Calculated properties

crystal  space group  functional  result
NaAlSeS  I212121  r²SCAN  hole effective mass along the c axis 1.1 m0; effective mass of holes in the a direction 1.8 m0; hole effective mass along the b axis 3.5 m0
cubic NiMg$_{31}$O$_{32}$  Pm$\bar{3}$m, #221  r²SCAN+U  effective density of states for holes at room temperature 3.8e+20 cm^-3; VB1–VB2 splitting in the spin channel of the VBM 0.00 eV; energy distance to the opposite-spin VBM 0.36 eV
triclinic Cu$_{2}$V$_{3}$WP$_{6}$O$_{24}$  P1, #1  HSE06  maximum absolute site-projected moment within V spheres 1.52 Bohr magnetons; maximum absolute site-projected moment within Cu spheres 0.72 Bohr magnetons; maximum absolute site-projected moment within W spheres 0.30 Bohr magnetons
tetragonal ZnRh$_{2}$Y$_{4}$  P4/mmm, #123  r²SCAN  spectral width of the hyperbolic regime 0.00 eV; absorptive part ε$_{2}$ of the interband dielectric function averaged from 800 to 2500 nm 31